According to binary-encounter-Bethe (BEB) theory on G0W0 levels//ωB97X-D3(BJ), gaseous AsOF (name: fluorooxoarsenic) (remark: not checked against measurements) has an electron impact energy at maximum σ$_{ion}$ of 92 eV. According to transition-state theory with Eckart tunneling on ωB97M-V//ωB97X-D3(BJ), the gas-phase reaction Nb(CH$_3$O)Cl$_4$ + CH$_3$OH → Nb(CH$_3$O)$_2$Cl$_3$ + HCl (remark: this method missed its lab check on rates; overstated, as the saddle lies below the reactants) has a high-pressure-limit log₁₀(reaction efficiency per collision) at 100 °C of -4.4, a high-pressure-limit log₁₀(reaction efficiency per collision) at 200 °C of -4.6, a high-pressure-limit log₁₀(reaction efficiency per collision) at 300 °C of -4.8 and a high-pressure-limit log₁₀(reaction efficiency per collision) at 400 °C of -4.8. At the HSE06 level, Nb substituting for Zn in ordered Mg$_{0.5}$Zn$_{0.5}$O (Pmc2$_1$) (alloy with an ordered atomic arrangement) (remark: a further charge may be stable) shows a most positive stable charge of 3 e and a lowest value of q among the stable charge states of 0.00 e. At the LAK on r2SCAN geometries level, In$_2$O$_3$:Sb (Ia-3, [Sb] = 4.8×10²⁰ cm⁻³, 1.56% of In sites) (uncharged dopants in a regular array, each next to 6 oxygen atoms, r2SCAN lattice as before doping, SOC ignored) (remark: the same calculation in HSE06 missed its lab check) shows an optical effective mass of electrons m*$_{opt}$ of 0.384 m_0 and an intraband plasma frequency of 1.85 eV. According to r2SCAN, an In atom (bonded to 5 O; 3.45 Å from the defect) at interstitial H (charge -1; as H on metal; nearest metals In at 1.8 Å, Ga at 2.3 Å, Ga at 2.5 Å, In at 3.0 Å and In at 3.1 Å) in amorphous In-Ga-O with In:Ga = 1:2 (remark: such values missed their lab check, which had only other elements; a learned potential made the glass; usually not the lowest form at this charge) has a ¹¹⁵In quadrupolar coupling constant C_Q of 330 MHz and an asymmetry parameter η of the electric field gradient tensor of 0.86. According to LAK on r2SCAN geometries, an O atom (bonded to 2 In and 2 Zn; 3.36 Å from the defect) at an O vacancy (charge +2; the missing O was bonded to 3 In and 1 Zn; nearest metals In at 2.2 Å, Zn at 2.4 Å, In at 2.4 Å, In at 2.5 Å and Zn at 2.8 Å) in a-In–Ga–Zn–O with cation ratio In:Ga:Zn = 2:1:3 (remark: such values missed their lab check; a learned potential made the glass) has a ¹⁷O NMR quadrupolar coupling parameter C_Q of -2.00 MHz. At the optB88-vdW//rev-vdW-DF2 level, the reaction TiF$_4$(g) + 16/3 SiH$_4$(g) → TiSi$_2$(s) + 1/3 SiHF$_3$(g) + 3 SiH$_3$F(g) + 6 H$_2$(g) (remark: this method missed its lab check, putting depositions too far uphill) shows an E$_{elec}$(products) − E$_{elec}$(reactants) of -0.55 eV, a reaction free energy at 200 °C with each gas at 1 bar of -2.13 eV, a reaction free energy at 300 °C with each gas at 1 bar of -2.44 eV and a reaction free energy at 400 °C with each gas at 1 bar of -2.76 eV. According to r2SCAN+rVV10, the band of the O-H stretch of weakly hydrogen-bonded OH bonded to Si (the lower in wavenumber of 2 such; one mode per cell) at the reacting site after the step O-SiMe3* + ZnEt2 → O-ZnEt* + SiMe3Et (earlier: SiMe3(NMe2) binds at O-H and loses NMe2 as HNMe2) on α-cristobalite SiO$_2$(101) surface with 4.9 single silanol groups per nm² (in-plane cell area of 1.6 nm²) (remark: such values missed their lab check in r2SCAN+rVV10; the product may have lower forms) has a harm. freq. of 3672 cm-1 and a harmonic frequency with H replaced by D of 2676 cm-1. At the HSE06 level, Be on In's site in bixbyite In2O3 (Ia-3) (charge 0, spin 1/2, on the In site with 6 O at a mean 2.19 Å, about C1 symmetry, nucleus: In with 6 O at 2.14 to 2.28 Å, 2.25 Å from the atom with the most spin) (remark: a lower, rearranged state exists; the isotropic part lacks core polarization) shows a smallest-magnitude principal value of the ¹¹⁵In hyperfine tensor of -67.6 MHz, a ¹¹⁵In A-tensor principal component (middle in magnitude) of -69.5 MHz and a largest-magnitude principal value of the ¹¹⁵In hyperfine tensor of -74.5 MHz. According to HSE06 on r2SCAN geometries, an O atom (bonded to 4 Zn; 3.27 Å from the defect) at an O vacancy with one H 2.7 Å away (charge -1; as H on metal; the missing O was bonded to 4 Zn; the metals nearest to the vacant site are Zn at 1.6 Å, Zn at 1.7 Å, Zn at 1.7 Å, Zn at 2.8 Å and Zn at 3.1 Å) in amorphous In-Zn-O with In:Zn = 1:5 (remark: such values missed their lab check; a learned potential made the glass; metals trap two of the electrons, and in HSE06 such forms are almost never as stable as charge +1) has a ¹⁷O NMR quadrupolar coupling parameter C_Q of -2.03 MHz. At the r2SCAN ΔSCF on r2SCAN+rVV10 geometries level, a Br atom (bonded to 2 Zr of the surface) of reacted Br2 (split into Br (on Zr) and Br (on O and Zr)) on clean monoclinic ZrO$_2$($\bar{1}$11) slab (at a coverage of 0.75/nm²) (remark: its lab check passed, but had no case like this; other products may be lower) shows a Br 3d5/2 binding energy (referenced to the vacuum level of the adsorbate-free surface, calibrated to one measured line) of 73.45 eV. At the r2SCAN + one-dimensional multiphonon theory with HSE06 coupling level, a complex of the O vacancy and Ag substituting for Zn in wurtzite zinc monoxide (P6$_3$mc) (spin state with total moment 1 μB for defect charge 0 and 0 μB for defect charge -1) (remark: one charge is never the lowest (negative U); near or past the s-wave limit, so it only shows fast capture; such values missed their lab check badly, and real capture can be far faster) shows an electron capture cross section by direct multiphonon emission at 300 K for the defect in charge state 0 of 1.3e-13 cm².